Simulation summary

AlV2O5 (C2/c, No. 15) / r²SCAN+U / ρ: 3.78 g/cm³
ScWAs3 (P-1, No. 2) / r²SCAN+rVV10 / ρ: 8.16 g/cm³ / energy above the convex hull of competing phases: 100 meV per atom / cohesive energy: 4.96 eV atom⁻¹ / density of states at the Fermi level: 0.32 per eV per atom